DFT results

When an hcp Hf bicrystal boundary of symmetric tilt type, GB plane (22-41), tilt axis [1-100] is calculated with r2SCAN meta-GGA (remark: may depend on the cell's size), the shortest Hf–Hf interatomic distance is 2.91 Å. When monoclinic HfO<sub>2</sub> with a (-301) twin boundary is calculated with r2SCAN meta-GGA (remark: a lower structure may exist), the minimum Hf-Hf distance is 3.14 Å, the minimum Hf-O distance is 1.96 Å and the minimum O-O distance is 2.43 Å. When the Σ59 (7-13)[11-2] symmetric tilt grain boundary in rock-salt HfN is calculated with r2SCAN meta-GGA, the shortest Hf–Hf interatomic distance is 2.93 Å, the shortest Hf–N interatomic distance is 2.11 Å and the shortest N–N interatomic distance is 2.81 Å. When Hf<sub>5</sub>Si<sub>3</sub> [P6<sub>3</sub>/mcm] is calculated with rev-vdW-DF2, the minimum Hf-Hf distance is 2.740 Å, the minimum Hf-Si distance is 2.697 Å and the minimum Si-Si distance is 3.235 Å.